{"formula": "CNNbO₃", "sg": "Pc", "xc": "rev-vdW-DF2", "theoretical E_g (direct) [eV]": 2.19}
{"formula": "CF₂Li₄N₂", "sg": "Pmna", "xc": "HSE", "theoretical E_g (direct) [eV]": 6.61, "density [g/cm³]": 1.86, "energy relative to the most stable decomposition products [meV per atom]": 46}